- ruthenium (Ru) (space group P63/mmc), randomly placed Mn atoms on Ru sites, c = 12.0/100 per lattice site, FM starting guess: PBEsol closest Mn···Mn contact 2.49 angstrom, shortest Mn–Ru distance 2.51 angstrom, closest Ru···Ru contact 2.54 angstrom